crystal, symmetry, case, functional, remark, cell volume per atom [A^3/atom]
In4NAs3, Amm2, -1.5% biaxial strain in the (001) plane, DFT (r2SCAN), -, 24.5
In2Al2N3P, Cm, -, DFT-LDA, -, 14.7
Mg4SSe3, Pm-3m, -0.8% uniaxial strain along [110], PET-OMAD-S (machine-learned potential), -, 19.4
IrW7, Pm-3, -, DFT (PBEsol), -, 15.6
BiInSn, Cm, -, SOGGA11, -, 28.5
ordered Cd1.5Hg0.5MnTe3, P3m1, -, SCAN+rVV10, not the ground state, 33.2
Mg4Se2SnTe3, R3m, -2% biaxial strain in the (0001) plane, DFT (PBEsol), -, 24.1
AsGa6P3Sb2, P3m1, -, DFT (r2SCAN), -, 23.4
ordered Hg0.4Zn0.6S0.6Te0.4, R3m, -, DFT (r2SCAN), -, 25.5
CdMg5S2Se3Te, Pmm2, -, PET-OMat-S (machine-learned potential), -, 21.4
AsPdSc, F-43m, -, DFT-LDA, -, 18.0
Ga2PbTe4, Cccm, -, hybrid DFT (HSE06), -, 32.4
CuSnBiTe, R3m, -, DFT (PBEsol), -, 30.5
As2MgO6, P-31m, -2.4% uniaxial strain along [11-20], SevenNet-l3i5 (machine-learned potential), -, 10.4
V2Au, C2/m, -2.4% uniaxial strain along [001], DFT (PBEsol), -, 14.2
GaInSe3, Cmc2_1, -, rVV10, -, 26.8